DFT results

Mo substituting for Mn (site 1 of 3) in MnGa [R-3m] (1 in 13) was studied in PBEsol, where its substitution energy E_sub equals 0.46 eV.

Bi_Cu in CuNi2TeO6 [R3] (1 of 4 replaced) was studied in SOGGA11, where its mean density of states in a window of roughly ±0.4 eV centred on E_F equals 0.521 states/eV per atom, its electron spin polarization in an energy window around E_F equals -9.51 %, its net spin magnetisation per cell equals 1.828 Bohr magnetons and its largest local spin magnetic moment μ_spin equals 1.491 Bohr magnetons.